Simulation summary

With DFT-PBEsol, we obtain for rhombohedral PbBi2TiO6 (R3) ((0001) plane strained biaxially by -1%) an ε(0) of 40.1.
Calculations on rhombohedral zirconium monochloride (ZrCl) (R-3m) with PBE+D2 (remark: doubtful) yield a DOS within ~0.2 eV of EF of 0.240 states/eV per atom.
With HSE06@PBE, we obtain for a sheet of Ga4N3Cl3 (remark: doubtful) an ionisation energy of 7.47 eV.
Calculations on a two-dimensional structure of MoTe4Br (εyy = +2%, other strain components zero, y in-plane and ⊥ shortest lattice vector) with DFT (r2SCAN) yield an electron affinity of 3.98 eV.